According to ωB97M-V/C-PCM//B3LYP-D4, the scission of the Si-N bond of SiF$_3$-N(SiH$_3$)$_2$ (a Si3N4 model cluster) by HF$_2$⁻ in aqueous solution (6 additional explicit water molecules, 1 M etchant, associative pathway, not the lowest path found) (remark: this method missed its lab check; rough, as a constrained structure stands in for a saddle; ωB97M-V's Si-N barriers are far below those from measured etch rates) has a free energy of activation ΔG$_{act}$ (25 °C, max. rise from reactants or any prior minimum) of 39.1 kJ mol⁻¹.
At the ωB97M-V/SMD//B3LYP-D4 level, aqueous Si–N cleavage in a silicon nitride cluster model (ring SiF$_2$NH(SiH$_2$NH)$_3$, site SiF$_2$-NH, etchant H$_3$PO$_4$) (3 extra explicit H2O, [etchant] = 1 M, associative pathway) (remark: this method missed its lab check; ωB97M-V's Si-N barriers are far below those from measured etch rates) shows a free energy of activation ΔG$_{act}$ (25 °C, max. rise from reactants or any prior minimum) of 49.3 kJ mol⁻¹, a log10 k (Eyring, per bond, k in s⁻¹, 25 °C, 1 M etchant) of 4.2 and a log k$_2$ (Eyring, per bond, k$_2$ in M⁻¹ s⁻¹, 25 °C, infinite dilution) of 4.2.
At the r²SCAN-D4/SMD//B3LYP-D4 level, silicon nitride Si-N scission by OH⁻ with N(CH$_3$)$_4$⁺ (aqueous, cluster model Si(NH$_2$)F$_2$-N(SiH$_3$)$_2$) (3 more waters included explicitly, 1 mol dm⁻³ etchant with its components already associated, proceeds associatively) (remark: this method missed its lab check; ωB97M-V's Si-N barriers are far below those from measured etch rates) shows a free energy of activation ΔG$_{act}$ (25 °C, max. rise from reactants or any prior minimum) of 59.0 kJ mol⁻¹ and a log10 of the Eyring rate constant per bond (s⁻¹) at 25 °C and 1 M preassociated etchant of 2.5.
According to r²SCAN-D4/SMD//B3LYP-D4, Si–O bond cleavage in Si(OH)$_2$F-OSi(OH)$_3$ (a cluster model of SiO$_2$) by H$_3$PO$_4$ in aqueous solution (2 extra explicit H2O, [etchant] = 1 M, associative pathway) (remark: this method missed its lab check) has a free energy of activation ΔG$_{act}$ (25 °C, max. rise from reactants or any prior minimum) of 50.3 kJ mol⁻¹ and a log10 k (Eyring, per bond, k in s⁻¹, 25 °C, 1 M etchant) of 4.0.
At the ωB97M-V/C-PCM//B3LYP-D4 level, the aqueous-phase reaction of H2O with Si(OH)$_3$-SiH$_2$SiH$_3$ (Si cluster model) that breaks the Si-Si bond (associative route in pure H₂O, 3 explicit waters in addition to the reactants) (remark: this method missed its lab check) shows a free energy of activation ΔG$_{act}$ (25 °C, max. rise from reactants or any prior minimum) of 96.8 kJ mol⁻¹ and a base-10 logarithm of the per-bond Eyring rate (s⁻¹) in neat water at 25 °C of -4.2.
At the PBE0-D3(BJ)/SMD//B3LYP-D4 level, the attack of HF$_2$⁻ on SiH(CH$_3$)$_2$-OSiH$_3$ (a cluster representing a silylated oxide or low-κ dielectric film) that breaks the Si–O bond in water (3 extra explicit H2O, [etchant] = 1 M, associative pathway) (remark: this method missed its lab check) shows a free energy of activation ΔG$_{act}$ (25 °C, max. rise from reactants or any prior minimum) of 84.9 kJ mol⁻¹ and a log10 k (Eyring, per bond, k in s⁻¹, 25 °C, 1 M etchant) of -2.1.
At the r²SCAN-D4/SMD//B3LYP-D4 level, Si-N bond cleavage in Si(NHSiH$_3$)$_2$F-NHSiH$_3$ (silicon nitride cluster model) by CH3COOH in water (3 additional explicit water molecules, 1 M etchant, associative pathway, not the lowest path found) (remark: this method missed its lab check; ωB97M-V's Si-N barriers are far below those from measured etch rates) shows a free energy of activation ΔG$_{act}$ (25 °C, max. rise from reactants or any prior minimum) of 52.5 kJ mol⁻¹.
According to PBE0-D3(BJ)/SMD//B3LYP-D4, OH⁻-mediated Zr–O bond scission in the ZrO$_2$ model cluster Zr(OH)$_3$-OZr(OH)$_3$ in water (1 M etchant, no further explicit water, hydrolysis) (remark: this method missed its lab check; the metal has fewer neighbors than in many solids, so may react far more easily than its film; the metal may hold too few waters; with so few waters the barrier may be far off; ωB97M-V's barriers on metals are below measured ones; forms with a further bridge, which can be much lower, were left out) has a free energy of activation ΔG$_{act}$ (25 °C, max. rise from reactants or any prior minimum) of 72.7 kJ mol⁻¹ and a log10 k (Eyring, per bond, k in s⁻¹, 25 °C, 1 M etchant) of 0.1.